DFT results

Task: estimate the r²SCAN+rVV10 result for CsKGa2O4 [Pbca] (temperature: 300).
Answer: isotopically pure average lattice thermal conductivity at 300 K (r2SCAN, BTE) 1.16 W/mK, four-phonon (4ph) share of scattering among the phonons responsible for heat transport at 300 K from the Peierls–Boltzmann equation in r2SCAN 19.9 % and phonon mean free path at 50% cumulative lattice thermal conductivity at 300 K (BTE, r2SCAN) 11.4 nm

Task: estimate the G0W0 with the Bethe-Salpeter equation (from r²SCAN) result for PdTa2O6 [Immm].
Answer: energy of the lowest-lying direct excitonic state at the G₀W₀+BSE level 1.76 eV and E_b (lowest singlet exciton, G0W0 QP levels) 0.33 eV

Task: estimate the r²SCAN+rVV10 result for CsTi3Te3 [P6_3/m].
Answer: modulus of rigidity (G) 14 GPa and Young's modulus 34 GPa

Q: What does the free ion's multiplets give for Ho4In2O9 [Cmc21]?
A: The effective magnetic moment of the free f ion at 300 K is 10.5 μ_B.

Q: What does r²SCAN+rVV10, from the Fermi surface give for In4Sn [I4/m]?
A: The mean plasma frequency is 9.69 eV.

Q: What does DFT (r2SCAN) give for Mn2NiBe(102) surface [P4/nmm]?
A: The electron work function is 4.07 eV.

Q: What does r²SCAN+rVV10 give for MgCdSb4 [F222]?
A: The modulus of rigidity (G) is 15 GPa and the Young's modulus is 39 GPa.

Task: estimate the DFT (r2SCAN) result for Mg8Cd2SeS9(11-20) surface [P3m1].
Answer: specific surface energy 0.56 J/m^2

Task: estimate the an optimally tuned hybrid (PBE-based, with a spin-orbit correction) result for Ag4MoO4 [I-4].
Answer: computed energy difference ΔE_g between the smallest direct and fundamental band gaps using the optimally tuned (OT) hybrid 0.24 eV

Q: What does DFT (r2SCAN) give for SrZnAl3 [I4mm]?
A: The ΔH_f is -0.32 eV per atom.

Task: estimate the hybrid DFT (HSE06) result for theta-Al2O3 (temperature: 300, grain: 20).
Answer: c-axis κ_l at T = 300 K obtained by solving the BTE at the HSE06 level 33.96 W/mK
When Al2O3 (phase not stated) is measured, the thermal conductivity is 0.35 W/(cm K) (along c, 298 K).

Q: What does Boltzmann equation in the hybrid HSE06 give for AlWO4 [C2/m] (temperature: 300)?
A: The average κ_L at 300 K (HSE06, BTE) is 33.45 W/mK, the lattice thermal conductivity along the least conductive direction at 300 K (BTE, HSE06) is 18.78 W/mK, the max-to-min anisotropy ratio of the phonon thermal conductivity at 300 K from HSE06 BTE calculations is 2.51, the mode-averaged relative phonon linewidth ⟨Γ/ω⟩ (HSE06 + BTE, 300 K) is 0.88 % and the relative coherence contribution to the lattice thermal conductivity at 300 K (BTE, HSE06) is 1.46 %.

Q: What does Meep, on r²SCAN with the gap of HSE06 give for Pb2ScSbO6 [R3]?
A: The polarization extinction ratio (PER) of the wire grid at 193 nm is 37.2 dB and the TM transmittance of the wire-grid polarizer at 193 nm is 28 %.

Task: estimate the DFT (r2SCAN) result for Cs2LuGaO4(001) surface [Cc] (remark: may be polar).
Answer: specific surface energy 0.71 J/m^2

Q: What does DFT (r2SCAN) give for Ta8MoGa2Ge [Cccm]?
A: The density is 14.38 g/cm3, the energy above the convex hull of competing phases is 145 meV per atom, the atomisation energy per atom is 6.73 eV per atom and the N(E_F) is 1.15 per eV per atom.

Task: estimate the r²SCAN+rVV10 result for the (210) surface of Mg3HgSe4 [P-43m].
Answer: specific surface energy 0.75 J/m^2

Q: What does r²SCAN+U give for Cs3MoO4 [Pnma] (remark: the magnetic order is undecided)?
A: The magnetization M is 0.12 μB per atom.

Q: What does hybrid DFT (HSE06) give for ZnS [P4_2/mnm]?
A: The computed minimum direct band gap is 3.42 eV, the density is 3.85 g/cm3 and the energy above the convex hull of competing phases is 43 meV per atom.
As measured, ZnS (cubic, F-43m) has a band gap of 3.8 eV (single crystal). As measured, ZnS (phase not stated) has a density of 4.075 g/cm³.

Q: What does hybrid DFT (HSE06) give for CuGe2Si4As3 [Imm2]?
A: The magnetization M is 0.00 μB per atom.

Task: estimate the hybrid DFT (HSE06) result for Cd2GaSbS2 [Cmc2_1].
Answer: computed minimum direct band gap 1.70 eV and computed band gap including spin-orbit coupling 1.61 eV

Task: estimate the Boltzmann equation in PET-MAD, on a structure that the potential relaxed and DFT didn't result for CaV2O6 [Cmme] (temperature: 300).
Answer: direction-averaged lattice thermal conductivity at 300 K from the phonon BTE with a machine-learning interatomic potential 1.61 W/mK, κ_L along the highest-κ_L direction (BTE, MLIP, 300 K) 1.91 W/mK, smallest principal value of the MLIP-based BTE lattice thermal conductivity tensor at 300 K 1.37 W/mK, lattice thermal conductivity anisotropy ratio κ_max/κ_min at 300 K (BTE, machine-learned potential) 1.39, direction-averaged LTC in the isotopically pure limit at 300 K (MLP-based phonon BTE) 1.62 W/mK and mean relative phonon linewidth at 300 K (BTE, machine-learning potential) 3.48 %

Q: What does r²SCAN+rVV10 give for Ta5Se8 [C2/m]?
A: The ΔH_f is -0.85 eV per atom.

Q: What does DFT (r2SCAN) give for NaNbO2 [P6_3/mmc]?
A: The density is 5.64 g/cm3, the energy above the convex hull of competing phases is -88 meV per atom and the atomisation energy per atom is 5.76 eV per atom.

Q: What does Boltzmann equation in r²SCAN+rVV10, with Al's mass set to 70.5 give for wurtzite AlSb [P63mc] (temperature: 300, mass of: Al, mass: 70.5)?
A: The κ_l,avg (300 K, BTE, r2SCAN, mass of one element modified) is 35.89 W/mK, the largest principal value of the r2SCAN BTE lattice thermal conductivity tensor at 300 K with the mass of one element artificially altered is 36.14 W/mK, the κ_lat along the lowest-conductivity axis (T = 300 K, BTE, r²SCAN, mass of one atomic species changed) is 35.40 W/mK, the ratio of maximum to minimum directional lattice thermal conductivity at 300 K from the Boltzmann transport equation with r2SCAN and an altered atomic mass for one element is 1.02, the isotopically pure average lattice thermal conductivity at 300 K (r2SCAN, BTE, one element's mass changed) is 36.25 W/mK and the mean phonon Γ/ω at 300 K (r2SCAN BTE, atomic mass of one species altered) is 0.52 %.